At the r2SCAN level, La3Ni4In7 intermetallic in C2/m shows a minimum nickel–indium bond distance d_min of 2.61 Å and a minimum lanthanum–nickel bond distance d_min of 3.09 Å.